First-principles data

Formula  Case  Method  Total spin magnetic moment of the cell [Bohr magnetons]
alpha-PbO  iridium atom occupying a lead lattice site, substitution level 1/16  r2SCAN+rVV10  1